First-principles data

the elementary step H$_{2}$O* + Cl* → HCl* + OH* on Al/Rh-terminated RhAl(110) was studied in r²SCAN+rVV10//rev-vdW-DF2 (remark: the same calculation in rev-vdW-DF2 missed its lab check), where its transition-state energy relative to the separately adsorbed reactants equals 1.13 eV. an isolated pair of neutral Sc and Pt atoms (lowest electronic state found, the interaction energy over the bare nuclei's repulsion) was studied in scalar-relativistic r²SCAN (remark: not checked against measurements; lacks spin-orbit coupling, which matters here), where its screening function at an interatomic distance of 1.6 Å equals 0.000133, its screening function at an interatomic distance of 1.8 Å equals -0.000260 and its screening function at an interatomic distance of 2 Å equals -0.000439. the gas-phase reaction Al(iPr)Cl2 → AlHCl2 + propene was studied in transition-state theory on CCSD(T)//PBE0-D3(BJ) (remark: not checked against measurements), where its log10 k$_{uni}$ (s⁻¹) in the high-pressure limit at 200 °C equals -4.5, its log10 k$_{uni}$ (s⁻¹) in the high-pressure limit at 300 °C equals -1.4 and its log10 k$_{uni}$ (s⁻¹) in the high-pressure limit at 400 °C equals 0.7. Within r²SCAN+rVV10, the removal of one surface atom as InBr(g) on previously adsorbate-free (110) face of InP loaded with 0.7 HBr per square nanometer (surface area of 1.47 nm² per cell) (remark: not checked against measurements; an upper bound) is found to have a removal energy at the easiest site found, with any ligands taken from the surface of 2.98 eV. the first transition state in the aqueous cleavage of the Ge-Ge bond of Ge(SiH3)2(OH)-GeH3 (a cluster model of SiGe) by OH⁻ (3 further explicit waters, etchant at 1 mol/L, associative path; at this point: Ge-O forms and H transfer) was studied in B3LYP-D4/C-PCM, where its length of the Ge–Ge bond to the leaving group equals 2.439 Å, its magnitude of the imaginary vibrational frequency equals 760 cm-1, its forming Ge–O bond distance equals 2.739 Å and its ∠(incoming group···central atom–leaving group) equals 81 deg. NbO (niobium(II) oxide) in Pm$\bar{3}$m (r2SCAN-relaxed structure) was studied in r²SCAN with spin–orbit coupling, where its ρλ at constant λ equals 11.2 ×10⁻¹⁶ Ω m². Within HSE06-D3(BJ)//r²SCAN+rVV10, the reaction [C5H9O2]* + MoO2Cl2 → Cl* + [C5H9O2]MoO2Cl at a full inhibitor layer of pivalic acid (bound by tBuCOOH + NH2* → C5H9O2* + NH3; 3.4 per nm²), less one molecule per cell, on amorphous Si$_{3}$N$_{4}$ with 4.3 NH$_{2}$ and 4.3 NH per 100 Å² of surface (A = 1.16 nm² per cell) (remark: not checked against measurements; from a constrained structure, not a true saddle; its edge-sharing tetrahedra may be unusually reactive; one patch of a glass that a learned potential made; the slab has a lower form) is found to have a transition-state energy referenced to the reactants at infinite separation of 0.30 eV and a reaction barrier from the adsorbed state of 1.46 eV. Within r²SCAN ΔSCF on r²SCAN+rVV10 geometries, a surface Hf atom (bonded to 6 O, and to O of the adsorbate; 1.6 Å below the adsorbate-free surface's top heavy atom) beside intact adsorbed SiMe3(OMe) on OH-terminated m-HfO$_{2}$($\bar{1}$11) (terminal OH: 2.3 nm⁻², bridging OH: 2.3 nm⁻²) (surface coverage 0.76 nm⁻²) (remark: its lab check passed, but had no case like this; at best metastable, as a reacted form is lower; less sure for a transition metal in a compound) is found to have a Hf 4f7/2 core-level shift with respect to the substrate line of 0.28 eV, an initial-state component of the Hf 4f7/2 binding energy shift with respect to the substrate line of 0.19 eV and a final-state contribution to the Hf 4f7/2 core-level shift relative to the substrate peak of 0.09 eV. Within rev-vdW-DF2, CH3 adsorbed on Ir(111) precovered with 1.9 (MeCp) per nm² (1.61 nm² cell) (remark: this method missed its lab check on clean surfaces; the clean surface's cell may differ in width) is found to have an adsorption energy relative to that on the clean surface (positive = destabilized) of 0.01 eV. Within ωB97M-V//ωB97X-D3(BJ), the dissociative attachment process e + InFI$_{2}$ → F + InI$_{2}$⁻ in the gas phase (remark: not checked against measurements) is found to have a thermochemical threshold at 0 K of 1.18 eV. Within r²SCAN+rVV10, free-standing 2H-WS$_{2}$ monolayer with Pd at the S site (remark: such values missed their lab check) is found to have a (-/0) level relative to the valence band maximum of 2.13 eV, a (-/0) level's depth below the conduction band minimum of -0.15 eV and a CTL (0/-1) w.r.t. vacuum of -3.82 eV. gaseous AlCl(NMe2) (name: chloro(dimethylamido)aluminium) was studied in PBE0-D3(BJ)//ωB97X-D3(BJ) (remark: not checked against measurements), where its vertical ionisation energy (VIE) equals 8.17 eV, its adiabatic ionization potential equals 7.20 eV, its VEA equals 1.18 eV, its AEA equals 1.65 eV and its E(neutral) − E(anion) at the anion's equilibrium geometry equals 2.08 eV.